Calculated properties

transition-state theory on optB88-vdW//r2SCAN+rVV10 predicts that the reaction Mo(NMe2)3* + H2 → MoH(NMe2)2* + HNMe2 on amorphous HfO2 with 6.7 OH per nm², carrying the product of O-H* + Mo(NMe2)4 → O-Mo(NMe2)3* + HNMe2 (1.19 nm² cell, gas at 10 Pa) (remark: not checked against measurements; one patch of a glass that a learned potential made; the precursor's own reaction is doubtful) has an Arrhenius activation energy for reaction from the adsorbed state (250 °C) of 0.78 eV, a common logarithm of the forward reaction rate coefficient (per second, from the adsorbed state) at 250 °C of 3.8, a log10 of the reverse rate constant in s⁻¹ at 250 °C of 7.2, an Arrhenius activation energy for desorption of the gaseous product at 250 °C of 0.64 eV, a 250 °C desorption rate constant of the gaseous product, as log10(k/s⁻¹) of 11.0 and a log10 of the reactive sticking coefficient at 250 °C of -9.5. RPBE//r2SCAN+rVV10 predicts that the reaction Mo(CO)6 → Mo(CO)5* + CO on NH-terminated TiN(111) (a full NH monolayer on the sites of the next N layer) (0.93 nm² cell) (remark: not checked against measurements) has an energy of the adsorbed products relative to the separated reactants of 1.54 eV, a ΔE_r for non-interacting reactants going to non-interacting products of 1.50 eV and a desorption energy E_des of the gas-phase product of -0.04 eV.